DFT results

Compound & System & Method & Remark & Result \\
\hline
the aqueous cleavage of the Si-N bond of Si(NHSiH3)2F-NHSiH3 (a cluster model of silicon nitride) by water (helped by ethylenediamine) & 3 further explicit waters, etchant at 1 mol/L, a second alternative to the lowest path found, associative path & LC-ωPBE-D3(BJ)/SMD//B3LYP-D4 & this method missed its lab check; ωB97M-V's Si-N barriers are far below those from measured etch rates & Gibbs energy barrier at 25 °C (largest rise from the reactants or any minimum reached first) 50.1 kJ/mol \\
aqueous cleavage of the Si-H bond of Si(BH3⁻)(SiH3)(OH)-H (a cluster model of silicon with boron) by F⁻ & 3 further explicit waters, etchant at 1 mol/L, an alternative to the lowest path found, associative path & DLPNO-CCSD(T)/CBS//B3LYP-D4 plus ωB97M-V/SMD solvation & this method missed its lab check; continuum solvation is poor at so high a charge & Gibbs energy barrier at 25 °C (largest rise from the reactants or any minimum reached first) 117.2 kJ/mol \\
the aqueous cleavage of the Ge-Ge bond of Ge(GeH3)(OH)2-GeH3 (a cluster model of germanium) by HF & 3 further explicit waters, etchant at 1 mol/L, associative path & LC-ωPBE-D3(BJ)/SMD//B3LYP-D4 & this method missed its lab check; ωB97M-V's barriers for Ge and SiGe are far above those from measured etch rates & Gibbs energy barrier at 25 °C (largest rise from the reactants or any minimum reached first) 145.7 kJ/mol; log10 of the Eyring rate per bond in s⁻¹ (25 °C, 1 mol/L of etchant) -12.7 \\
the aqueous cleavage of the Si-Si bond of SiH2(SiH3)-SiH3 (a cluster model of silicon) by water (helped by H3PO4) & 3 further explicit waters, etchant at 1 mol/L, direct path with no adduct & r2SCAN-D4/SMD//B3LYP-D4 & this method missed its lab check & Gibbs energy barrier at 25 °C (largest rise from the reactants or any minimum reached first) 139.7 kJ/mol; log10 of the Eyring rate per bond in s⁻¹ (25 °C, 1 mol/L of etchant) -11.7 \\
wet-chemical oxidation of the silicon–germanium bond in Si(OH)₃–GeH₃ (SiGe cluster model) by aqueous peracetic acid & 3 further explicit waters, etchant at 1 mol/L, an alternative to the lowest path found, one-step oxidation & ωB97M-V/C-PCM//B3LYP-D4 & this method missed its lab check; ωB97M-V's barriers for Ge and SiGe are far above those from measured etch rates & Gibbs energy barrier at 25 °C (largest rise from the reactants or any minimum reached first) 108.4 kJ/mol \\
breaking of the Ge-O bond in a cluster model of SiGe, GeH₂(SiH₃)-OH, by aqueous H₂O₂ along a pathway that preserves the latter's O-O bond & 3 further explicit waters, etchant at 1 mol/L, associative path & r2SCAN-D4/SMD//B3LYP-D4 & this method missed its lab check & Gibbs energy barrier at 25 °C (largest rise from the reactants or any minimum reached first) 70.9 kJ/mol; log10 of the Eyring rate per bond in s⁻¹ (25 °C, 1 mol/L of etchant) 0.4 \\
aqueous cleavage of the Ge-Si bond of Ge(OSiH3)2(SiH3)-SiH3 (a cluster model of SiGe under its native oxide) by HF & 3 further explicit waters, etchant at 1 mol/L, associative path & LC-ωPBE-D3(BJ)/SMD//B3LYP-D4 & this method missed its lab check; ωB97M-V's barriers for Ge and SiGe are far above those from measured etch rates & Gibbs energy barrier at 25 °C (largest rise from the reactants or any minimum reached first) 163.3 kJ/mol; log10 of the Eyring rate per bond in s⁻¹ (25 °C, 1 mol/L of etchant) -15.8 \\
aqueous Si-Si bond oxidation reaction Si(SiH₃)F₂-SiH₃ + H₂O₂ (cluster model of silicon) & 3 further explicit waters, etchant at 1 mol/L, multistep oxidation & r2SCAN-D4/SMD//B3LYP-D4 & this method missed its lab check & Gibbs energy barrier at 25 °C (largest rise from the reactants or any minimum reached first) 26.1 kJ/mol; log10 of the Eyring rate per bond in s⁻¹ (25 °C, 1 mol/L of etchant) 8.2 \\
Si-N hydrolysis reaction, assisted by H₂PO₄⁻, in aqueous etching of silicon nitride (modeled as a Si(NHSiH₃)₂F-NHSiH₃ cluster) & 3 further explicit waters, etchant at 1 mol/L, associative path & ωB97M-V/C-PCM//B3LYP-D4 & this method missed its lab check; ωB97M-V's Si-N barriers are far below those from measured etch rates & Gibbs energy barrier at 25 °C (largest rise from the reactants or any minimum reached first) 52.8 kJ/mol; log10 of the Eyring rate per bond in s⁻¹ (25 °C, 1 mol/L of etchant) 3.5 \\
wet-etch reaction in which aqueous HF₂⁻ breaks the Si-Si bond of silicon modeled as a SiH₂(OH)-SiH₃ cluster & 3 further explicit waters, etchant at 1 mol/L, an alternative to the lowest path found, associative path & PBE0-D3(BJ)/SMD//B3LYP-D4 & this method missed its lab check & Gibbs energy barrier at 25 °C (largest rise from the reactants or any minimum reached first) 67.8 kJ/mol \\
aqueous SiF₃-OSiF₃ + HF reaction (Si–O cleavage, SiO₂ cluster model) & 3 further explicit waters, etchant at 1 mol/L, an alternative to the lowest path found, associative path & LC-ωPBE-D3(BJ)/SMD//B3LYP-D4 & this method missed its lab check; rough, as a constrained structure stands in for a saddle & Gibbs energy barrier at 25 °C (largest rise from the reactants or any minimum reached first) 32.0 kJ/mol \\
aqueous reaction of HF with Si(NHSiH₃)(OH)₂–NHSiH₃ (a molecular model of silicon nitride) to cleave the Si–N linkage & 3 further explicit waters, etchant at 1 mol/L, associative path & ωB97M-V/SMD//B3LYP-D4 & this method missed its lab check; another path, with a much lower barrier, may be taken instead; ωB97M-V's Si-N barriers are far below those from measured etch rates & Gibbs energy barrier at 25 °C (largest rise from the reactants or any minimum reached first) 52.4 kJ/mol; log10 of the Eyring rate per bond in s⁻¹ (25 °C, 1 mol/L of etchant) 3.6; log10 of the second-order Eyring rate constant per bond in L mol⁻¹ s⁻¹ (25 °C, dilute limit) 3.6 \\
the aqueous cleavage of the Si-Si bond of SiH2(OH)-SiH(SiH3)2 (a cluster model of silicon) by HF & 3 further explicit waters, etchant at 1 mol/L, associative path & DLPNO-CCSD(T)/CBS//B3LYP-D4 plus ωB97M-V/SMD solvation & this method missed its lab check & Gibbs energy barrier at 25 °C (largest rise from the reactants or any minimum reached first) 75.0 kJ/mol; log10 of the Eyring rate per bond in s⁻¹ (25 °C, 1 mol/L of etchant) -0.4 \\
reaction of H₃O⁺(aq) with the SiO₂ model cluster Si(OH)₃-OSi(OH)₃ that hydrolyzes the Si–O bond & no further explicit waters, etchant at 1 mol/L, associative path & r2SCAN-D4/SMD//B3LYP-D4 & this method missed its lab check; with so few waters the separated reactants lie too high, so the etchant seems too reactive & Gibbs energy barrier at 25 °C (largest rise from the reactants or any minimum reached first) 95.9 kJ/mol; log10 of the Eyring rate per bond in s⁻¹ (25 °C, 1 mol/L of etchant) -4.0 \\
cleavage of the Si–O bond in Si(CH₃)(OH)₂-OSi(OH)₃, a molecular model of low-k organosilicate glass, by the HF₂⁻ ion in water & 3 further explicit waters, etchant at 1 mol/L, associative path & ωB97M-V/SMD//B3LYP-D4 & this method missed its lab check & Gibbs energy barrier at 25 °C (largest rise from the reactants or any minimum reached first) 44.9 kJ/mol; log10 of the Eyring rate per bond in s⁻¹ (25 °C, 1 mol/L of etchant) 4.9; log10 of the second-order Eyring rate constant per bond in L mol⁻¹ s⁻¹ (25 °C, dilute limit) 4.9 \\
aqueous-phase reaction of H2O with SiF₃-Si(SiH₃)₃ (Si cluster model) that breaks the Si-Si bond & 3 further explicit waters, in pure water, associative path & PBE0-D3(BJ)/SMD//B3LYP-D4 & this method missed its lab check & Gibbs energy barrier at 25 °C (largest rise from the reactants or any minimum reached first) 68.8 kJ/mol; log10 of the Eyring rate per bond in s⁻¹ (25 °C, in pure water) 0.7 \\
F⁻-assisted hydrolysis of the Si–O bond in Si(OH)₂F-OSi(OH)₃ (SiO₂ cluster model) in aqueous solution & 3 further explicit waters, etchant at 1 mol/L, associative path & ωB97M-V/SMD//B3LYP-D4 & this method missed its lab check & Gibbs energy barrier at 25 °C (largest rise from the reactants or any minimum reached first) 54.1 kJ/mol; log10 of the Eyring rate per bond in s⁻¹ (25 °C, 1 mol/L of etchant) 3.3; log10 of the second-order Eyring rate constant per bond in L mol⁻¹ s⁻¹ (25 °C, dilute limit) 5.1 \\
aqueous oxidation of the Si-H bond of Si(OSiH3)3-H (a cluster model of silicon's native oxide) by H2O2 with H3O⁺ & 3 further explicit waters, etchant at 1 mol/L, its parts already together, multistep oxidation & ωB97M-V/SMD//B3LYP-D4 & this method missed its lab check & Gibbs energy barrier at 25 °C (largest rise from the reactants or any minimum reached first) 122.7 kJ/mol; log10 of the Eyring rate per bond in s⁻¹ (25 °C, 1 mol/L of preassociated etchant) -8.7 \\
aqueous In(OH)₂(H₂O)-PH₂ + HF reaction (In–P cleavage, InP cluster model) & 3 further explicit waters, etchant at 1 mol/L, a path on which the metal first binds the new group & PBE0-D3(BJ)/SMD//B3LYP-D4 & this method missed its lab check; the metal has fewer neighbors than in many solids, so may react far more easily than its film; the metal may hold too few waters; ωB97M-V's barriers on metals are below measured ones & Gibbs energy barrier at 25 °C (largest rise from the reactants or any minimum reached first, even off the path) 80.1 kJ/mol; log10 of the Eyring rate per bond in s⁻¹ (25 °C, 1 mol/L of etchant) -1.2 \\
Ge–H cleavage of GeF₃-H by F⁻ (in water) & 3 further explicit waters, etchant at 1 mol/L, an alternative to the lowest path found, associative path & ωB97M-V/C-PCM//B3LYP-D4 & this method missed its lab check; rough, as a constrained structure stands in for a saddle; ωB97M-V's barriers for Ge and SiGe are far above those from measured etch rates & Gibbs energy barrier at 25 °C (largest rise from the reactants or any minimum reached first) 102.0 kJ/mol \\
HF₂⁻-mediated B–N bond scission in the SiBN model cluster B(OH)₂-NHSiH₃ in water & 3 further explicit waters, etchant at 1 mol/L, an alternative to the lowest path found, associative path & ωB97M-V/SMD//B3LYP-D4 & this method missed its lab check & Gibbs energy barrier at 25 °C (largest rise from the reactants or any minimum reached first) 84.6 kJ/mol \\
aqueous oxidation of the Si-C bond of Si(OH)3-CH3 (a cluster model of a low-k organosilicate) by peracetic acid & 3 further explicit waters, etchant at 1 mol/L, an alternative to the lowest path found, multistep oxidation & r2SCAN-D4/SMD//B3LYP-D4 & this method missed its lab check; a structure keeps a stray imaginary mode & Gibbs energy barrier at 25 °C (largest rise from the reactants or any minimum reached first) 108.2 kJ/mol \\
wet-etch reaction in which aqueous HF₂⁻ breaks the Si-Si bond of silicon modeled as a Si(SiH₃)₂(OH)-SiH₃ cluster & 6 further explicit waters, etchant at 1 mol/L, an alternative to the lowest path found, associative path & ωB97M-V/C-PCM//B3LYP-D4 & this method missed its lab check & Gibbs energy barrier at 25 °C (largest rise from the reactants or any minimum reached first) 82.8 kJ/mol \\
the aqueous cleavage of the Si-O bond of Si(OH)2-O in the ring Si(OH)2O(SiH2O) (a cluster model of strained SiO2) by HF & 3 further explicit waters, etchant at 1 mol/L, associative path & PBE0-D3(BJ)/SMD//B3LYP-D4 & this method missed its lab check & Gibbs energy barrier at 25 °C (largest rise from the reactants or any minimum reached first) 31.1 kJ/mol; log10 of the Eyring rate per bond in s⁻¹ (25 °C, 1 mol/L of etchant) 7.3 \\